Computed values

| Formula | Space group | Case | Method | Result |
|---|---|---|---|---|
| hexagonal AgHgIn6 | No. 187 | -1.5% (0001) biaxial strain, out-of-plane dimension fixed | GGA-PBEsol | mean distance to the nearest neighbour 3.164 Å; shortest distance from Hg to its first shell of neighbours 3.183 Å; longest distance from Hg to its first shell of neighbours 3.216 Å |
| Zr4Co7Ge6 | Im-3m | +1% uniaxial strain along [001], other dimensions held | GGA-PBE | mean distance to the nearest neighbour 2.523 Å; shortest distance from Zr to its first shell of neighbours 2.786 Å; longest distance from Zr to its first shell of neighbours 2.852 Å |
| InCl | - | sheet, in the InBr lattice | GGA-PBE | mean distance to the nearest neighbour 2.795 Å; height between the outermost atoms 3.186 Å; mean distance from the Cl site to its 5 nearest neighbours 3.221 Å |
| orthorhombic ordered Hf0.25Zr0.75O2 | No. 38 | +3.6% [001]/[010] shear strain | GGA-PBEsol | mean distance to the nearest neighbour 2.068 Å; shortest distance from O to its first shell of neighbours 2.056 Å; longest distance from O to its first shell of neighbours 2.601 Å |